First-principles data

1. Ca3Cu2FeO6 (P4/mmm): DFT-PBEsol atomic volume 11.6 Å³/atom
2. h-BN (P63/mmc), +1.6% uniaxial strain along [1-100]: PBE0 calculated electronic band gap 5.49 eV; vs experimental value: unstrained BN (hexagonal, P63/mmc): band gap = 6.0 eV (direct)